Simulation summary

NiSi2 [Fm-3m], -1.5% biaxial strain in the (001) plane
functional: SevenNet-l3i5 (machine-learned potential)
frequency of the lowest Γ-point optical mode (negative values denote imaginary frequencies): 250.3 cm⁻¹